- α-cristobalite SiO2(101) with 4.9 single silanols per nm², band of the Si-O stretch of OH bonded to Si (mixed with the bend of OH bonded to Si; motion of the slab's own bonds; the higher in wavenumber of 2 such; 2 modes per cell) at the reacting site after the step O-Ru(C5H5)* + H2O + H2O → O-Ru(OH)* + CpH + H2O (earlier: RuCp2 binds at O-H and loses Cp as CpH), 1.6 nm² cell: DFT-PBEsol (remark: such values missed their lab check in r2SCAN+rVV10; the product may have lower forms) harmonic vibrational frequency (intensity-weighted average) 948 cm^-1
- β-Si₃N₄(0001) surface terminated with 6.0 NH₂ and 6.0 NH per nm², band of the rock of CH2 bonded to two C (the higher in wavenumber of 2 such; one mode per cell) at the reacting site after the step Ru(chd)(CO)3 → Ru(chd)(CO)2* + CO (chd = 1,3-cyclohexadiene), 1.5 nm² cell: rev-vdW-DF2 (remark: such values missed their lab check in r2SCAN+rVV10; the product may have lower forms) harm. freq. 1013 cm^-1